DFT results

PBEsol predicts that Ti2Fe2In [P4/mbm] has a density of states N(E) averaged over approximately E_F ± 0.2 eV of 0.900 states/eV per atom, a spin polarization near E_F of -18.35 % and a highest spin magnetic moment among all atomic sites of 1.524 Bohr magnetons. rVV10 predicts that HfCuSn [P6_3/mmc] has a density of states N(E) averaged over approximately E_F ± 0.2 eV of 0.356 states/eV per atom. MS-B86bl gives TaNbCo3Al3 [P4mm] (+1% biaxial strain in the (001) plane) a density of states N(E) averaged over approximately E_F ± 0.2 eV of 0.971 states/eV per atom, an E(ε) − E(0) of 1.877 meV per atom and an average in-plane stress (tensile positive) of 1.923 GPa. PBEsol predicts that Na2HgSnS2Te2 [Fmm2] (+1.5% uniaxial strain along [001]) has a density of states N(E) averaged over approximately E_F ± 0.2 eV of 0.098 states/eV per atom, an E(ε) − E(0) of 0.482 meV per atom and a uniaxial stress (tension positive) of 0.355 GPa. rSCAN predicts that Ga5As2Bi3 [I-4m2] has a density of states N(E) averaged over approximately E_F ± 0.2 eV of 0.045 states/eV per atom. EV93 predicts that Ag2CuAsTe4 [I-4] has a density of states N(E) averaged over approximately E_F ± 0.2 eV of 0.227 states/eV per atom. r2SCAN predicts that Lu3O [P6_3/mcm] (+1.6% biaxial strain in the (10-10) plane, other dimensions held) has a density of states N(E) averaged over approximately E_F ± 0.2 eV of 0.841 states/eV per atom and an average in-plane stress (tensile positive) of 2.726 GPa. PBEsol predicts that Ti3Co3GeSi2 [P-6] (+3% uniaxial strain along [0001], other dimensions held) has a density of states N(E) averaged over approximately E_F ± 0.2 eV of 0.722 states/eV per atom, an E(ε) − E(0) of 9.923 meV per atom and a uniaxial stress (tension positive) of 8.426 GPa. HSE03 predicts that TiZnCd2 [P4/mmm] (remark: doubtful: a missing or small moment may come from starting with too little spin, or none) has a density of states N(E) averaged over approximately E_F ± 0.2 eV of 0.783 states/eV per atom and an average electron speed at the Fermi level of 3.808 10⁵ m/s. PBEsol gives Ti5Ga [Cmmm] a density of states N(E) averaged over approximately E_F ± 0.2 eV of 1.248 states/eV per atom. LDA predicts that Ir7Pb [Fm-3m] (remark: doubtful) has a density of states N(E) averaged over approximately E_F ± 0.2 eV of 0.820 states/eV per atom. r2SCAN predicts that WGaBr6 [F-43m] has a density of states N(E) averaged over approximately E_F ± 0.2 eV of 0.962 states/eV per atom. r2SCAN predicts that LaYNi4Ga2 [P-6m2] has a density of states N(E) averaged over approximately E_F ± 0.2 eV of 0.607 states/eV per atom, a G_H of 35.89 GPa, an E_Hill of 95.53 GPa, a single-crystal elastic constant C11 of 188.3 GPa, a single-crystal elastic constant C12 of 83.79 GPa and a single-crystal elastic constant C13 of 56.56 GPa. PBEsol+SOC predicts that InMoN2 [R-3m] has a density of states N(E) averaged over approximately E_F ± 0.2 eV of 0.588 states/eV per atom. HSE06 gives Zr4Te5S [C2/m] (+3% biaxial strain in the (010) plane) a density of states N(E) averaged over approximately E_F ± 0.2 eV of 0.235 states/eV per atom. PBEsol gives Fe3GaN [Cmcm] a density of states N(E) averaged over approximately E_F ± 0.2 eV of 0.837 states/eV per atom, a spin polarization near E_F of -54.02 % and a highest spin magnetic moment among all atomic sites of 1.811 Bohr magnetons.